First-principles data

[AM05] AlGa2Sb3 (space group Cm), ordered, space group Imm2 (remark: doubtful: it includes the strain energy of another functional's geometry): total-energy difference E − E(ordered Cc) = 0.029 meV atom⁻¹